Computed values

Compound  System  Functional  Remark  Result
hydroxylated m-HfO2(-111) with terminal and bridging OH coverages of 2.3 and 2.3 nm⁻²  O atom (in C5H13O2Si; bonded to C and Si, and to Hf of the surface; one of 2 alike) of the adsorbed product of the step O-H* + Si(nPr)(OMe)3 → O-Si(nPr)(OMe)2* + MeOH, surface concentration Γ = 0.76 nm⁻²  HSE06 ΔSCF on r2SCAN+rVV10 geometries  not checked against measurements; the product may have lower forms  core-level O 1s binding-energy shift (relative to O bonded to C and Si in gaseous Si(nPr)(OMe)3) -0.43 eV
α-cristobalite SiO2(101) with 4.9 single silanols per nm²  band of the umbrella of CH3 bonded to C (mixed with the bend of CH bonded to two C and O; 5 modes per cell) at the reacting site after the step O-SiMe3* + [AlMe2(OiPr)]2 → O-Al2Me3(OiPr)2* + SiMe4 (earlier: SiMe3(NMe2) binds at O-H and loses NMe2 as HNMe2), 1.6 nm² cell  DFT-PBEsol  not checked against measurements; the product may have lower forms  infrared band strength per cell for out-of-plane polarisation 21 km/mol